DFT results

Within r2SCAN meta-GGA, the C_3≡C• centre near the SiO2/diamond(111) interface (0.9 Å into the diamond from interface 2) (remark: one site in one model; one charge is only metastable; the same calculation in HSE06 failed its lab check on Si and SiC) is found to have a transition level above valence band of diamond (+1/0) of -0.40 eV.